When a (110)-oriented C11b AlCr2 surface (t_film = 8.3 Å) is calculated with DFT (PBEsol) (remark: doubtful), the mean nearest-neighbor separation is 2.327 angstrom, the z_max − z_min of the slab's atomic positions is 6.607 angstrom and the shortest nearest-neighbor distance is 2.193 angstrom.

We ran PET-OMat-S (machine-learned potential) on ordered Sn0.5Ge0.5Te0.25Se0.75 in Cm and found that its polycrystalline shear modulus in the Voigt-Reuss-Hill approximation is 14.46 GPa, its VRH-averaged elastic modulus E is 37.31 GPa, its frequency of the highest optical mode at Γ in the computed cell is 175.0 cm-1, its enthalpy of mixing ΔH_mix from the Pm end members SnGeTe2 and SnGeSe2 is -2.984 meV atom⁻¹, its Voigt-Reuss-Hill Poisson ratio ν_VRH is 0.290 and its polycrystalline P-wave velocity is 2.969 km/s.

When a two-dimensional (2D) nanosheet of ordered In0.5Ga0.5Se is calculated with DFT (PBEsol), the mean in-plane stiffness (2D Young's modulus) is 58.55 N/m.

We ran DFT (PBEsol) on a neutral iron monovacancy in Al6Fe in Cmcm (28 atoms/cell) and found that its average outward displacement of the defect's nearest neighbors is -0.014 angstrom and its greatest distance moved by any host atom is 0.154 angstrom.

When a sheet of NbMoSe4 in Cm (2 layers) is calculated with r2SCAN+D3(BJ), the DOS within ~0.2 eV of E_F is 0.550 states/eV per atom.

We ran MACE-MPA-0 (machine-learned potential) on Au substituting for Mg (site 1 of 2) in Mg2SnS4 in Pnma (1 in 8) and found that its substitutional energy is 3.69 eV.

We ran WC on a (110)-oriented body-centered cubic W surface (t_film = 4.5 Å) and found that its DOS within ~0.2 eV of E_F is 1.014 states/eV per atom.

When substitutional germanium on the nitrogen site (next to 4 Ga) in AlGa2N3 in I-4m2 (substitution level 1/15) is calculated with PBE+D3(BJ), the net spin magnetization integrated over the cell is 0.999 μ_B and the largest single-site spin moment (m_max) is 0.347 μ_B.

We ran DFT (PBEsol) on a (11-20)-oriented Nb3ZrC4 surface in R-3m (t_film = 6.4 Å) and found that its surface energy σ is 3.40 J/m^2.

We ran MACE-MPA-0+D3(BJ) (machine-learned potential) on Ga2InSc3N6 in C2/m and found that its bulk modulus is 201 GPa.

When Ta2Nb2CN3 in P3m1 is calculated with PET-OMat-S (machine-learned potential) (remark: without LO-TO splitting), the ω_max(Γ) is 666 cm-1.

We ran PBE+D3(BJ) on ordered Hf0.5Zr0.5STe in Pm and found that its DOS within ~0.4 eV of E_F is 0.216 states/eV per atom.

We ran PET-OMat-S (machine-learned potential) on Hg2Cd4SeS5 in P3m1 and found that its elastic constant C44 is 14.50 GPa, its frequency of the highest optical mode at Γ in the computed cell is 275.9 cm-1, its enthalpy of mixing ΔH_mix from the P3m1 end members Cd2HgS3 and Cd2HgSe3 is 8.265 meV atom⁻¹, its Voigt-Reuss-Hill Poisson ratio ν_VRH is 0.348, its polycrystalline P-wave velocity is 3.593 km/s and its aggregate shear-wave velocity V_S is 1.735 km/s.

When substitutional tin on the magnesium site in AlLa6Mg in P4/mmm (substitution level 1/4) is calculated with DFT (PBEsol), the a-axis lattice constant is 4.939 angstrom, the lattice parameter c is 9.897 angstrom, the average distance from the dopant site to its 12 nearest neighbors is 3.483 angstrom and the volumetric strain based on volume per atom is -0.523 %.

We ran DFT (PBEsol) on a (110)-oriented AlFe2Cr surface in Fm-3m (t_film = 7.9 Å) (remark: doubtful) and found that its electron work function is 4.98 eV.

We ran DFT (LDA) on a (0001)-oriented MnNb2 surface in P-3m1 (t_film = 8.5 Å) (remark: doubtful: it includes the strain energy of another functional's geometry) and found that its surface energy σ is 2.57 J/m^2.